According to r2SCAN, Ca2Tc3O8 (C2/m) has an effective mass of electrons of 12.00 m_0.

At the r²SCAN+rVV10 level, C4H12Br4Se2Te (P21/c) shows an elastic stiffness constant C44 of 6.3 GPa, an elastic stiffness constant C55 of 1.7 GPa, an elastic stiffness constant C66 of 8.4 GPa, an elastic stiffness constant C15 of 0.1 GPa, an elastic stiffness constant C25 of 1.4 GPa and an elastic stiffness constant C35 of 3.1 GPa.

According to r2SCAN, LiGdOS (P4/nmm) has an electric field gradient Vzz at Li of -0.036 ×10²¹ V/m², a ηQ(Li) of 0.00, an absolute value of eQV_zz/h at the lithium nucleus of 0.035 MHz, a highest Li NQR frequency of 0.017 MHz, an electric field gradient Vzz at Gd of 14.0 ×10²¹ V/m² and a ηQ(Gd) of 0.00.

According to r2SCAN, La5YIn6 (Immm) has an abs. cross section per particle volume (small sphere in water, 400–700 nm) of 17 μm²/μm³ and an abs. cross section per particle volume (small sphere in water, 700–1350 nm) of 3.9 μm²/μm³.